{"formula": "orthorhombic TaMo4", "sg": "Fmmm", "xc": "DFT-PBE", "cell volume per atom [Å³ per atom]": 16.2}
{"formula": "Ga4AlP5", "sg": "I-4m2", "xc": "DFT-PBE", "compression modulus [GPa]": 78}
{"formula": "trigonal PbSnP2", "sg": "P3m1", "xc": "B3PW91", "theoretical minimum vertical band gap [eV]": 1.751}
{"formula": "rhombohedral SrSc2NbO6", "sg": "R32", "case": "at p = 1.5 GPa", "xc": "BLYP", "N(EF) [states/eV per atom]": 0.569}
{"formula": "hexagonal InH3O3", "sg": "P63/m", "xc": "DFT-PBEsol", "cell volume per atom [Å³ per atom]": 9.1}
{"formula": "LaInO3", "sg": "Imma", "xc": "DFT-PBEsol", "theoretical band gap [eV]": 2.68}
{"formula": "PbSrHf2O6", "sg": "I-42m", "xc": "DFT-PBE", "theoretical minimum vertical band gap [eV]": 3.441}
{"formula": "rhombohedral NiCu6Al", "sg": "R-3m", "xc": "SevenNet-l3i5 (machine-learned potential)", "enthalpy of formation [eV/atom]": -0.05}
{"formula": "hexagonal ordered In0.5Ga0.5Se", "sg": "P-6m2", "xc": "LAK", "theoretical band gap [eV]": 1.27}
{"formula": "CaZnSSe", "sg": "P3m1", "xc": "rSCAN", "hole effective mass (harmonic mean over directions) [mₑ]": 0.550}
{"formula": "FeMn2Ni", "sg": "P4/mmm", "xc": "SevenNet-l3i5 (machine-learned potential)", "remark": "not the ground state; doubtful: it relaxed to a cell whose proportions differ from the given one's by over 8%", "G_Hill [GPa]": 57.01, "Hill-averaged Young's modulus [GPa]": 163.7, "elastic modulus C11 [GPa]": 510.6, "elastic modulus C12 [GPa]": 339.0, "elastic modulus C13 [GPa]": 420.6, "elastic modulus C33 [GPa]": 425.0}
{"formula": "NaFeSn2O6", "sg": "C2/c", "case": "-0.8% biaxial strain in the (001) plane", "xc": "DFT-r2SCAN", "remark": "not the ground state", "maximum site-projected spin moment [Bohr magnetons]": 4.121, "elastic strain energy [meV/atom]": 0.602, "average in-plane stress (σxx + σyy)/2 (tensile > 0) [GPa]": -0.809}
{"formula": "trigonal CoAg2Al", "sg": "P3m1", "case": "AFM, alternating (0001) planes", "xc": "DFT-PBEsol", "net magnetization [μB/atom]": 0.00}
{"formula": "PbTi2SnO6", "sg": "P4/mmm", "xc": "DFT-PBEsol", "theoretical minimum vertical band gap [eV]": 1.222}
{"formula": "monoclinic NbWTi2O8", "sg": "Pm", "case": "+3.6% equibiaxial strain in (100)", "xc": "DFT-r2SCAN", "average DOS within approximately ±0.4 eV of the Fermi level [states/eV per atom]": 0.489}
{"formula": "W2Rh3Co3", "sg": "Amm2", "xc": "WC", "average DOS within approximately ±0.2 eV of the Fermi level [states/eV per atom]": 0.720, "spin polarization near EF [%]": -2.93, "maximum site-projected spin moment [Bohr magnetons]": 0.483}
{"formula": "trigonal ordered Na0.5Li2.5Bi", "sg": "P3m1", "xc": "DFT-PBEsol", "ρ_calc [g/cm³]": 4.406, "mean NN distance [angstrom]": 2.826, "length of lattice vector a [angstrom]": 4.835, "unit-cell parameter c [angstrom]": 8.857, "average distance from the Bi site to its 11 nearest neighbors [angstrom]": 3.020}
{"formula": "tetragonal AuNi2", "sg": "I4/mmm", "case": "AFM, alternating (100) planes", "xc": "DFT-PBEsol", "cell volume per atom [Å³ per atom]": 12.6}
{"formula": "trigonal ZrMoN2", "sg": "P-3m1", "case": "+1% equibiaxial strain in (11-20)", "xc": "optB86b-vdW", "average DOS within approximately ±0.2 eV of the Fermi level [states/eV per atom]": 0.327}
{"formula": "tetragonal Th2InH4", "sg": "I4/mcm", "xc": "DFT-PBEsol", "elastic modulus C33 [GPa]": 215.6, "elastic modulus C44 [GPa]": 64.98, "ν_VRH": 0.237, "longitudinal wave velocity of the polycrystalline aggregate [km/s]": 4.366, "polycrystalline shear wave velocity [km/s]": 2.561, "Debye temperature from elastic constants [K]": 353.4}
{"formula": "ZnO", "case": "shear strain of +4.5% between the [11-20] and [0001] directions", "xc": "Tersoff (force field)", "elastic strain energy [meV/atom]": 3.038, "shearing stress (τ) [GPa]": 1.700}
{"formula": "Mn2AlP2", "sg": "Cmmm", "xc": "DFT-PBE", "ρ_calc [g/cm³]": 4.154, "mean NN distance [angstrom]": 2.410, "unit-cell parameter c [angstrom]": 2.709, "average distance from the P site to its 2 nearest neighbors [angstrom]": 2.377}
{"formula": "cubic ordered Si0.375Ge0.625", "sg": "P-43m", "xc": "PET-OMat-S (machine-learned potential)", "remark": "without LO-TO splitting", "top zone-centre optical mode [cm-1]": 392}
{"formula": "cubic CsSnBr3", "case": "+2% uniaxial deformation along [110], cell otherwise fixed", "xc": "DFT-PBE", "mean NN distance [angstrom]": 3.212, "shortest bond length from Cs to its first coordination sphere [angstrom]": 4.179, "largest Cs–ligand distance in the first coordination shell [angstrom]": 4.263}